{"compound": "CdCl6Ni2", "space_group": "P-31m", "method": "HSE", "calculated band gap [eV]": 4.5}
{"compound": "CsTe5UZr", "space_group": "Pmma", "method": "HSE", "calculated band gap [eV]": 0.0}
{"compound": "CaCrOsP2", "space_group": "I-4m2", "method": "HSE", "calculated band gap [eV]": 0.0}
{"compound": "ClFr6I5", "space_group": "C2/m", "method": "r²SCAN+rVV10", "calculated band gap [eV]": 4.0}
{"compound": "CoCu3La2", "space_group": "Pmm2", "method": "r²SCAN", "calculated band gap [eV]": 0.0}
{"compound": "In5LiO8", "space_group": "F-43m", "method": "HSE", "calculated band gap [eV]": 2.5}
{"compound": "F11NiPt2", "space_group": "Ibam", "method": "r²SCAN+U+rVV10", "calculated band gap [eV]": 0.0}
{"compound": "ReGaGe", "space_group": "I4mm", "method": "HSE", "calculated band gap [eV]": 0.4}
{"compound": "Br8CaGa2Hg", "space_group": "R-3", "method": "r²SCAN+rVV10", "calculated band gap [eV]": 2.4}
{"compound": "TiCuSi", "space_group": "Pnma", "method": "r²SCAN", "calculated band gap [eV]": 0.0}
{"compound": "ScTaO4", "space_group": "P21/c", "method": "GW (G₀W₀@r²SCAN)", "calculated band gap [eV]": 4.6}
{"compound": "CuGaPtZn", "space_group": "F-43m", "method": "r²SCAN", "calculated band gap [eV]": 0.0}